{"compound": "RbGaUCl6", "space_group": "#163", "method": "r2SCAN+U", "n(Rb 4p) per atom summed over filled states": 6.0, "centre of gravity of the occupied Rb 4p states with respect to the top of the valence band [eV]": -9.93, "n(Ga 4s) per atom summed over filled states": 2.0, "centre of gravity of the occupied Ga 4s states with respect to the top of the valence band [eV]": -2.60, "n(Ga 4p) per atom summed over filled states": 0.7, "n(U 6d) per atom summed over filled states": 2.1}